First-principles data

formula & case & theory & remark & log10 of the rate constant in cm³ molecule⁻¹ s⁻¹ (100 °C, high-pressure limit) & log10 of the rate constant in cm³ molecule⁻¹ s⁻¹ (200 °C, high-pressure limit) & log10 of the rate constant in cm³ molecule⁻¹ s⁻¹ (300 °C, high-pressure limit) & log10 of the rate constant in cm³ molecule⁻¹ s⁻¹ (400 °C, high-pressure limit) \\
\hline
gas-phase protolysis Ti(CH3)2Cp2 + HI → Ti(CH3)Cp2I + CH4 & - & transition-state theory with Eckart tunneling on PW6B95-D3(BJ)//ωB97X-D3(BJ) & the same calculation in ωB97M-V missed its lab check on rates & -14.6 & -14.6 & -14.6 & -14.5 \\
the gas-phase oxidative addition Rh(CH2CHCH2)(CO)2 + CH4 → RhH(CH2CHCH2)(CH3)(CO)2 & - & transition-state theory with Eckart tunneling on r2SCAN-D4//ωB97X-D3(BJ) & the same calculation in ωB97M-V missed its lab check on rates; may be far slower at low pressure & -33.9 & -29.5 & -26.5 & -24.4 \\
gas-phase reaction of MoO$_{2}$Br$_{2}$ with CH$_{3}$C(O)OH giving MoO$_{2}$(CH$_{3}$C(O)O)Br and HBr & - & transition-state theory with Eckart tunneling on CCSD(T)//ωB97X-D3(BJ) & the same calculation in ωB97M-V missed its lab check on rates; its basis overbinds saddles with such heavy atoms, so the barrier is probably too low & -19.6 & -18.7 & -18.0 & -17.5 \\
gas-phase ligand exchange between WH$_{3}$(O)F and SiH$_{4}$ to form WH$_{4}$(O) and SiH$_{3}$F & - & transition-state theory with Eckart tunneling on r2SCAN-D4//ωB97X-D3(BJ) (ωB97X-V for some structures) & not checked against measurements & -21.0 & -19.4 & -18.3 & -17.5 \\
the gas-phase oxidative addition Rh(acac)(CO) + HF → RhH(acac)F(CO) & acac: acetylacetonate & transition-state theory with Eckart tunneling on r2SCAN-D4//ωB97X-D3(BJ) & the same calculation in ωB97M-V missed its lab check on rates; may be far slower at low pressure & -11.0 & -11.4 & -11.7 & -11.8 \\
the gas-phase protolysis HfCl2F2 + HF → HfClF3 + HCl & - & transition-state theory with Eckart tunneling on ωB97M-V//ωB97X-D3(BJ) & this method missed its lab check on rates; overstated, as the saddle lies below the reactants & -11.9 & -12.2 & -12.3 & -12.3 \\
gas-phase ligand exchange between HfHI$_{3}$ and SiH$_{4}$ to form HfH$_{2}$I$_{2}$ and SiH$_{3}$I & - & transition-state theory with Eckart tunneling on CCSD(T)//ωB97X-D3(BJ) & not checked against measurements; its basis overbinds saddles with such heavy atoms, so the barrier is probably too low & -26.9 & -23.9 & -22.1 & -20.8 \\
bimolecular oxidative-addition reaction between Pt(CH$_{2}$CHCH$_{2}$)$_{2}$(g) and HCl(g) producing PtH(CH$_{2}$CHCH$_{2}$)$_{2}$Cl(g) & - & transition-state theory with Eckart tunneling on r2SCAN-D4//ωB97X-D3(BJ) & the same calculation in ωB97M-V missed its lab check on rates; may be far slower at low pressure & -22.1 & -20.1 & -18.8 & -17.9 \\
bimolecular oxidative-addition reaction between Ru(CH$_{2}$CHCHCH$_{2}$)(CO)$_{2}$(g) and H$_{2}$O(g) producing RuH(CH$_{2}$CHCHCH$_{2}$)(OH)(CO)$_{2}$(g) & - & transition-state theory with Eckart tunneling on PW6B95-D3(BJ)//ωB97X-D3(BJ) & the same calculation in ωB97M-V missed its lab check on rates; part of the path wasn't followed, so the barrier may be higher; may be far slower at low pressure & -28.8 & -25.7 & -23.6 & -22.0 \\
gas-phase ligand exchange TaH3Cp2 + AlH3 → TaH4Cp + AlH2Cp & - & transition-state theory with Eckart tunneling on ωB97M-V//ωB97X-D3(BJ) & not checked against measurements; in ωB97M-V at 300 °C it's limited by the products' separation, so only an upper bound; part of the path wasn't followed, so the barrier may be higher & -31.5 & -26.0 & -22.5 & -20.0 \\
bimolecular gas-phase abstraction step SiCl$_{3}$ + SiF$_{4}$ → SiCl$_{3}$F + SiF$_{3}$ & - & transition-state theory with Eckart tunneling on PBE0-D3(BJ)//ωB97X-D3(BJ) & - & -30.9 & -27.3 & -24.9 & -23.2 \\
gas-phase addition step W((CH$_{3}$)$_{3}$CN)2(N(CH$_{3}$)$_{2}$)2 + CH$_{3}$OH → W((CH$_{3}$)$_{3}$CNH)((CH$_{3}$)$_{3}$CN)(N(CH$_{3}$)$_{2}$)2(CH$_{3}$O) & - & transition-state theory with Eckart tunneling on ωB97M-V//ωB97X-D3(BJ) & not checked against measurements; may be far slower at low pressure & -20.1 & -19.2 & -18.6 & -18.1 \\